| compound | space group | system | method | remark | result | expt. |
|---|---|---|---|---|---|---|
| OsIr7 | Fm-3m | - | PBEsol+SOC | - | calculated E_gap 0.00 eV | - |
| BaIrSnO6 | P312 | - | PBEsol | not the ground state | E_form -1.57 eV/atom | - |
| ZrCoSi₂ | R3̄m | - | HSEsol | - | bulk modulus B 188 GPa | - |
| Mg3Y3RhSi2 | P-62m | - | SCAN | doubtful: it includes the strain energy of another functional's geometry | E_form -0.74 eV/atom | - |
| beta′-MoO3 | P21/c | +4.5% shear strain between [010] and [001] | r2SCAN | without LO-TO splitting | ω_max(Γ) 1030 cm⁻¹ | unstrained MoO3 (Pnma): highest zone-centre phonon = 996 cm⁻¹ (298 K, b_u Mo-O1 stretch, infrared spectroscopy) |
| monoclinic CaGe₂O₅ | - | +2% biaxial strain in the (001) plane | r2SCAN | - | lowest optical-branch frequency at the BZ center (negative for an imaginary mode) 88.18 cm⁻¹; average high-frequency dielectric constant 3.550; isotropically averaged refractive index n(λ → ∞) 1.884 | - |
| CsCdSb | P6₃/mmc | - | PET-OMAD-S+D3(BJ) (machine-learned potential) | - | lowest optical-branch frequency at the BZ center (negative for an imaginary mode) 36.58 cm⁻¹ | - |
| In2Al2PAs3 | P3m1 | - | PBEsol | - | average volume per atom 24.7 Å³ per atom | - |